Calculated properties

Q: What does r²SCAN give for LuNi2Si2 in I4/mmm?
A: The electrons per atom (filled shells, Lu 5d) is 2.4, the band centre from the Fermi level (filled shells, Lu 5d) is -3.27 eV, the electrons per atom (filled shells, Lu 4f) is 14, the band centre from the Fermi level (filled shells, Lu 4f) is -4.71 eV, the electrons per atom (filled shells, Ni 3d) is 8.9 and the band centre from the Fermi level (filled shells, Ni 3d) is -2.45 eV.

Task: estimate the r²SCAN shifted to the HSE06 gap result for PbV2O6 (lead metavanadate) in Pnma, orthorhombic.
Answer: refractive index at long wavelengths 2.38, electronic permittivity 5.68, refractive index at 589 nm 2.51, birefringence at long wavelengths 0.180, birefringence at 589 nm 0.198 and Abbe number 14

Task: estimate the r²SCAN+rVV10 result for NpO2(IO3)2 in P2_1/c, monoclinic.
Answer: magnetisation 0.068 T

Task: estimate the HSE06 result for Rb3OF in C2/c, monoclinic.
Answer: calculated band gap 1.54 eV